Simulation summary

formula & symmetry & system & theory & remark & result \\
\hline
Al0.75Sc0.25N (wurtzite), Zr content 6.25% of cation sites, compensating cation vacancies 2.08% of cation sites & - & film orientation (0001), -2% biaxial strain, Al32Sc12Zr3N48 simulation cell, one quasi-random structure & r²SCAN+rVV10 & - & mean Bader charge of Al 2.50 e; mean Bader charge of Sc 1.88 e; mean Bader charge of Zr 2.31 e; mean Bader charge of N -2.28 e \\
boron–zirconium neutral-atom pair in isolation & - & most stable electronic state found within the spin-unrestricted approach & scalar-relativistic r²SCAN & - & expectation value of S² (0.125 Å apart) 3.75; expectation value of S² (0.15 Å apart) 3.75; expectation value of S² (0.2 Å apart) 3.75; expectation value of S² (0.25 Å apart) 3.75; expectation value of S² (0.3 Å apart) 3.75; expectation value of S² (0.35 Å apart) 3.75 \\
the gas-phase dissociation Mo(EtCp)(NO) → Mo(EtCp) + NO & - & - & PBE0-D3(BJ)//ωB97X-D3(BJ) & not checked against measurements; a ground state's spin is unsure & bond dissociation energy at 0 K 3.60 eV \\
metal-ferroelectric-metal stack of (111)-oriented Pca2_1 ZrO2 and N-terminated VN(111) at zero bias & - & tFE = 6 cation layers, B1-VN strained to the FE lattice, abrupt monodomain model, P vs. cubic fluorite & r²SCAN+rVV10 & not checked against measurements; the electrode is strained by up to 6.5%; an electrode reconstructed & out-of-plane zero-field polarization of the structure in the film's middle (counted from cubic fluorite) 34.9 μC/cm²; electric displacement field in the film's middle 36.1 μC/cm²; out-of-plane strain in the film's middle (relative to the bulk at the same in-plane lattice) -0.1 % \\
C2H4* dissociation to 2 CH2* on the Si/Ti termination of Ti5Si3(0001) & - & - & harmonic transition-state theory on optB88-vdW//rev-vdW-DF2 & the same calculation in rev-vdW-DF2 missed its lab check on barriers; its magnetic state may differ from rev-vdW-DF2's; the program warned about an electronic state & log10 of the backward rate constant in s⁻¹ (300 °C, per site at unit coverages) -3.0 \\
ordered Sc0.125Al0.875N & Cm & interstitial cobalt (Co(i)), atomically ordered alloy & HSE06 & a lower state may be missing; less sure for a partly filled d or f shell; the host's gap may be too narrow; this method missed its lab check & transition level above valence band (+3/+2) 0.95 eV; transition level below conduction band (+3/+2) 4.43 eV; transition level above valence band (+2/+1) 1.95 eV; transition level below conduction band (+2/+1) 3.43 eV; transition level above valence band (+1/0) 3.86 eV; transition level below conduction band (+1/0) 1.52 eV \\
Mo thermal ALD on Mo(321) with MoO2I2 as the precursor and Al(CH3)3 as the co-reactant & - & doses: 10 Pa for 2 s then 100 Pa for 10 s, with 5 s purges & a mean-field microkinetic model on r²SCAN+rVV10//rev-vdW-DF2 (worse than guessing on published processes) & this model missed its lab check; every site acts as a step edge in the model; saturation is unsure, as dense layers rebuild the surface; no growth of Mo, with solid Al2O3 favoured; that may be false, as this functional puts deposition too far uphill; the precursor alone deposits more if its residues can form a compound; not yet steady & net Mo growth per cycle (300 °C) 0.00 atoms/nm² \\
Pmmn Cu3Al(100) with one adsorbed C atom per cell & - & 92 Å² surface cell, with the a axis shorter than b & PBEsol + Boltzmann transport & the same calculation in r2SCAN missed its lab check on pure metals & diffuseness 1 - p of electron scattering (share of drift momentum lost, 0 if specular) 0.545; added resistivity times thickness per surface of a thick film (averaged over current directions) 8.80 μΩ cm nm; added resistivity times thickness per surface of a thick film (current along [001]) 7.88 μΩ cm nm; added resistivity times thickness per surface of a thick film (current along [010]) 9.72 μΩ cm nm; diffuse-scattering cross-section per defect 41.0 Å²; rise in resistivity times thickness over the clean surface's, scaled to one defect per nm² 6.62 μΩ cm nm \\
gas-phase reaction SnMe3(NMe2) → SnMe3 + NMe2 & - & - & r²SCAN-D4//PBE0-D3(BJ) & not checked against measurements & bond dissociation enthalpy at 298 K 236.7 kJ/mol \\
Si & - & fluorine–gold defect pair (F(i)–Au(Si)), spin magnetic moments of 1 and 2 μB in charge states +1 and 0, respectively & r²SCAN & it has rearranged away from the named sites; the spin is unsure; such values missed their lab check & emission width at 0 K (electron capture at charge +1) 0.06 eV; emission width at 0 K (hole capture at charge 0) 0.04 eV \\
titanium silicide TiSi & Pnma & diffusion of interstitial hydrogen, rate-limiting transition state for 3D diffusion, H with 1 Si and 2 Ti neighbors & r²SCAN & - & shortest H-Si distance 1.68 Å; shortest H-Ti distance 1.72 Å; distance of H from the nearest ideal Si site 1.60 Å; length of H's hop 2.27 Å \\
dicobalt hexacarbonyl tert-butylacetylene adsorbed on Ru(0001), with a full layer of H in fcc hollows & - & coverage 0.63 per nm², intact & rev-vdW-DF2 & not checked against measurements & adsorption energy (negative if bound) -0.73 eV \\
(001)-oriented polar orthorhombic Hf0.5Zr0.5O2 (space group Pca2_1) between short-circuited (0001)-oriented ruthenium electrodes & - & 8-cation-layer ordered-alloy film, hcp Ru coherently strained to it, single domain, atomically abrupt interfaces, cubic fluorite as the polarization reference & PBEsol with a finer k-mesh on r²SCAN+rVV10 geometries & the same calculation in r2SCAN+rVV10 missed its lab check; the electrode is strained by up to 5.9%; includes any change in the interface's bonding & change in the electron barrier on polarization switching (pointing away from the electrode minus toward it) -0.19 eV \\
gaseous Mn(CO)3 & - & name: tricarbonylmanganese & ωB97X-D3(BJ) & - & Hirshfeld charge on the Mn atom 0.12 e; least positive Hirshfeld charge on one carbonyl ligand -0.06 e; most positive Hirshfeld charge on one carbonyl ligand 0.01 e; Hirshfeld spin population on the Mn atom 2.95; lowest Hirshfeld spin population on one carbonyl ligand -0.01; highest Hirshfeld spin population on one carbonyl ligand 0.03 \\
wurtzite Al0.83Sc0.17N doped with 33.3% Ga on the cation sites & - & cell relaxed to zero stress, single Al24Ga16Sc8N48 SQS, lowest-energy polarization inversion path found with no imposed uniformity, 48 f.u. & PBEsol & not checked against measurements & switching barrier 89.5 meV per formula unit \\
In-Ga-Zn oxide (amorphous, 2:1:2 metal atomic ratio) & - & In atom (bonded to 5 O at 2.12 to 2.17 Å), quenched structure 1, no defects & r²SCAN & such values missed their lab check, which had only other elements; a learned potential made the glass & quadrupole coupling C_Q of ¹¹⁵In 180 MHz; field-gradient asymmetry η 0.71 \\
reaction MoOCl(NH2)(g) + e⁻ → MoCl(NH2)⁻(g) + O(g) & - & - & CCSD(T)//ωB97X-D3(BJ) & not checked against measurements; a large triples correction; a ground state's spin is unsure & thermochemical threshold energy at 0 K 5.40 eV \\
F-atom loss on electron ionization of gaseous WHF3 (products: WHF2⁺ + F + 2 e⁻) & - & - & ωB97M-V//ωB97X-D3(BJ) & not checked against measurements & thermochemical threshold energy at 0 K 13.81 eV \\
wurtzite AlN doped with 16.7% B on the cation sites & - & (0001) film under 0% biaxial strain, one quasirandom Al40B8N48 supercell, lowest of the unconstrained polarization-reversal paths found, 48 f.u. reversed & r²SCAN+rVV10 & - & volume per cation site (at the transition state) 19.42 Å³; c/a ratio (at the transition state) 1.631; calculated band gap (at the transition state) 4.64 eV \\
reaction Me-amd* + O* → CH3NC(CH3)NCH2* + OH* on Rh(111) & - & Me-amd: N,N'-dimethylacetamidinate & optB88-vdW//rev-vdW-DF2 & not checked against measurements & reaction energy (each species adsorbed separately) -0.01 eV \\
P42/nmc HfO2 containing 3.12% uncompensated V_O per O site & - & Hf32O62 cell, energetically most favorable orientation of this phase when held to the polar phase's (111) plane at 0% equibiaxial strain & LDA & the same calculation in r2SCAN+rVV10 missed its lab check; functionals disagree widely & mean static permittivity (at fixed strain) 59.3; static permittivity normal to the film (at fixed strain, with its fourfold axis at about 55° to the film's normal) 70.2; lowest principal static permittivity (at fixed strain) 18.7; middle principal static permittivity (at fixed strain) 60.1; highest principal static permittivity (at fixed strain) 99.1 \\
H/ML-MoS2 at 11.5 H per nm² & - & surface unit cell of 1.40 nm² & RPBE//r²SCAN+rVV10 & a rebuilt layer, which a real surface needn't reach & shift of the vacuum level from the unmodified surface (against the potential deep in the slab) -0.38 eV \\
interstitial molecular O2 in amorphous indium gallium oxide (In:Ga = 3:1) & - & at a site beside a void where it rests at charge 0 as a triplet O2 molecule, with O bonded to In at 2.57 Å, and O bonded to In at 2.47 Å, Fermi level at the conduction band minimum, against O2 gas & r²SCAN & a learned potential made the glass; not checked against measurements, and a related check on crystals missed; without dispersion; one site in one model & formation energy (charge 0) 1.23 eV; formation energy (charge -1) 0.74 eV; formation energy (charge -2) 0.34 eV \\
NbPt3 & P21/m & r2SCAN structure, axes a < b < c & HSE06 + Boltzmann transport with a constant relaxation time & the same calculation in r2SCAN missed its lab check on Hall coefficients for a constant mean free path; the mean Hall coefficient's sign depends on the scattering that is assumed; so anisotropic that a polycrystal's value can lie far from the mean & ordinary weak-field Hall coefficient at 295 K (negative if electron-like) (averaged over directions) 1.60 ×10⁻¹⁰ m³/C \\